hydroxylated (-111) face of monoclinic-phase HfO2 with singly coordinated OH at 2.3 nm⁻² and bridging OH at 2.3 nm⁻², band of the bend of OH bonded to Hf (one mode per cell) at the reacting site before the step O-H* + MoOCl4 → O-MoOCl3* + HCl, computational cell 1.3 nm² in area
functional: rev-vdW-DF2
remark: such values missed their lab check in r2SCAN+rVV10; other bonds also changed, which the equation doesn't show
wave number (harmonic): 682 1/cm

ordered Mg0.125Zn0.875Se (space group F-43m, no. 216), C atom occupying a Zn lattice site, site 24g of an ordered alloy, 4 Se neighbours, ⟨d⟩ = 2.46 Å
functional: G₀W₀@r2SCAN + r2SCAN relaxation energies
remark: the host's gap may be too narrow; not converged with the cell's size; not checked against measurements
transition level ε(+2/+1) measured from the VBM: 1.04 eV
transition level ε(+1/0) measured from the VBM: 1.52 eV
transition level ε(0/-1) measured from the VBM: 2.25 eV

sapphire (alumina), Mn atom occupying an Al lattice site, charge -1, spin 5/2, about C3 symmetry, nucleus: Al with 6 O at 1.81 to 1.98 Å, 3.63 Å from the atom with the most spin, mean of 3 alike
functional: r2SCAN on HSE06 geometries
remark: the isotropic part lacks core polarization
isotropic hyperfine parameter a for ²⁷Al: 1.30 MHz
axial part b of the aluminum-27 hyperfine interaction (A∥ = A_iso + 2b): 0.43 MHz

vanadium nitride (VN) (space group P-6m2, no. 187), Fe diffusion by exchange with a vacancy, V-site substitutional–vacancy pair, vacancy also on the V site
functional: DFT (r2SCAN)
Bader charge on Fe at the saddle point: 1.09 e
magnetic moment of Fe at the transition state: 2.89 μ_B
saddle-point relaxation volume: 1.2 Å³
shortest Fe–N separation in the transition-state geometry: 2.10 Å
shortest Fe–V separation in the transition-state geometry: 2.62 Å

wurtzite aluminum nitride (space group P63mc, no. 186), native N interstitial adjacent to a Sc atom occupying an Al lattice site, charge 0, Cs symmetry, local vibrational mode: the only one, mainly a stretch of N-N
functional: DFT (r2SCAN)
isotopic shift in harmonic frequency on replacing the defect's ¹⁴N with ¹⁵N: -21.0 1/cm
harmonic isotopic shift on substituting ¹⁵N for ¹⁴N at a site 1.35 Å from the defect's N: -21.6 1/cm

HfZrO4 (space group Pc), Ga on Hf's site next to Ta on Hf's site, polar orthorhombic phase, Hf and Zr in alternate (001) planes, charge +1, spin 1/2, about C1 symmetry, nucleus: O with 1 Hf at 2.03 Å, 1 Ga at 2.04 Å and 1 Zr at 2.16 Å, 2.53 Å from the atom with the most spin
functional: hybrid DFT (HSE06)
remark: a lower, rearranged state exists
isotropic hyperfine parameter a for ¹⁷O: -17.7 MHz
anisotropic part b of the ¹⁷O hyperfine interaction (A∥ = a_iso + 2b): -16.6 MHz
¹⁷O CQ: -2.13 MHz
quadrupole asymmetry parameter: 0.29
net spin within the atom's Voronoi cell: 0.096 electrons
s-orbital spin population in the atom's PAW sphere: 0.003 electrons

amorphous Ga2O3 (a-Ga2O3), Ga atom (neighbours O at 1.80, 1.82, 1.85 and 1.92 Å; nearest metal Ga at 2.93 Å; 2.25 Å from the defect) at an O vacancy with one H 2.1 Å away (charge 0; as H on metal; the missing O was bonded to 3 Ga; the metals nearest to the vacant site are Ga at 1.1 Å, Ga at 1.8 Å, Ga at 3.0 Å, Ga at 3.5 Å and Ga at 3.7 Å)
functional: HSE06 on r2SCAN geometries
remark: not checked against measurements; a learned potential made the glass; this method's Ga and In couplings were 30 to 70% too small in two measured radicals; the isotropic part lacks core polarization; this form is never the stable one in HSE06
⁶⁹Ga isotropic HFC constant: -24.1 MHz
principal value of A(⁶⁹Ga) with the smallest magnitude: -21.0 MHz
intermediate-magnitude principal component of the gallium-69 hyperfine interaction: -25.5 MHz
largest-magnitude ⁶⁹Ga A-tensor principal component: -25.9 MHz

NH/Rh(100), slab area 1.16 × 10⁻¹⁴ cm² per cell
functional: rev-vdW-DF2
work function of the adsorbate-covered surface at 6.9 per nm²: 3.54 eV
average Bader charge per adsorbate at a coverage of 6.9 nm⁻²: -0.59 e

single Zr adatom at a close-packed step of fcc Co(100)
functional: transition-state theory on RPBE
remark: the same calculation in r2SCAN+rVV10 missed its lab check on barriers; only a scale, as the barrier is under 3 kT
rate constant k(400 °C) per path for hops along the step's lower edge: 1e+11 s⁻¹

fifth transition state in the aqueous cleavage of the Si-N bond of Si(NH2)2(OH)-NHSiH3 (a cluster model of silicon nitride) by H3PO4, 4 further explicit waters, etchant at 1 mol/L, associative path; at this point: 2 H transfers
functional: B3LYP-D4/C-PCM
Si–N_LG distance (LG: leaving group): 1.877 Å
absolute value of the imaginary frequency: 859 1/cm

β-Si3N4(0001) with 6.0 NH2 and 6.0 NH per nm², surface N atom (bonded to H and Si, and to B of the adsorbate; donating an H bond to N; level with the adsorbate-free surface's top heavy atom) beside the adsorbed product of the step N-BCl2* + N2H4 → N-BCl(NHNH2)* + HCl (earlier: BCl3 binds at N-H and loses Cl as HCl), coverage 0.67 per nm²
functional: PBEsol ΔSCF on r2SCAN+rVV10 geometries
remark: its lab check passed, but had no case like this; the product may have lower forms
N 1s binding energy (referenced to the vacuum level of the adsorbate-free surface, calibrated to one measured line): 401.62 eV
EB(N 1s) − EB(substrate N 1s): 1.07 eV

non-crystalline Ga-Zn oxide of metal composition Ga:Zn = 2:1, O atom (bonded to 3 Ga; 3.94 Å from the defect) at interstitial H (charge -1; as a hydroxyl; nearest metals Zn at 2.3 Å, Ga at 2.5 Å, Ga at 3.1 Å, Zn at 3.4 Å and Ga at 3.4 Å)
functional: DFT (r2SCAN)
remark: not checked against measurements; a learned potential made the glass; metals trap two of the electrons; without the cell's charged background, about 0.2 eV higher per unit of positive charge; with the core hole its sign may differ
initial-state chemical shift of the O 1s binding energy from its mean in the defect-free film: 0.42 eV
O 1s binding energy shift without final-state effects, relative to the same atom in the absence of the defect: 0.00 eV

short-circuited Al(001)/PbTiO3(001)/Al(001) capacitor with a tetragonal P4mm film, 16 cation planes thick, TiO2 bottom and PbO top terminations, fcc Al coherently strained to the film, atomically sharp monodomain model, upward polarization (toward the top interface)
functional: PBEsol on r2SCAN+rVV10 geometries
remark: not checked against measurements; carriers spilled into the film in r2SCAN+rVV10, so barriers and fields reflect a pinned band edge, not the interface
normal component of the electric field within the film (negative if directed against the polarisation): 1.3 MV/cm

bixbyite indium oxide (space group Ia-3, no. 206), Tc atom occupying an In lattice site, charge +1, spin 3/2, on the In site with 6 O at a mean 2.18 Å, about S6 symmetry, nucleus: Tc with 6 O at 2.04 Å, part of the defect and with the most spin
functional: DD-PBE0 on HSE06 geometries
net spin within the atom's Voronoi cell: 2.471 electrons

nickel disilicide (NiSi2) (space group Fm-3m, no. 225), diffusion of interstitial He, He kicks out Si and takes its lattice site en route
functional: r2SCAN+rVV10 + harmonic transition-state theory on rescaled r2SCAN geometries and vibrations
remark: not checked against measurements; a lower path may have been missed
log10 diffusivity (m²/s, T = 100 °C): -51.7
log10 diffusivity (m²/s, T = 400 °C): -31.0
log10 diffusivity (m²/s, T = 800 °C): -21.3
effective activation energy of diffusivity, −kB d(ln D)/d(1/T), at 400 °C: 3.44 eV
log₁₀[D₀/(m² s⁻¹)] at 400 °C: -5.2

alpha-cristobalite SiO2 (101) surface, single silanol coverage 4.9 /nm², reaction O-Sb(OEt)2* + H → O-Sb(OEt)* + EtOH (ligand's removal by a hydrogen atom; following O-H* + Sb(OEt)3 → O-Sb(OEt)2* + EtOH; the grafted Sb is bonded to one O of the surface), slab model with a 1.63 nm² lateral cell
functional: r2SCAN+rVV10
remark: not checked against measurements; a lower path may exist
Ea from the adsorbed state: 0.44 eV
relative energy of the transition state (zero = separated reactants): 0.37 eV
reverse activation energy from the adsorbed products: 1.95 eV
overall energy barrier including desorption (largest rise from any state to a later one): 0.86 eV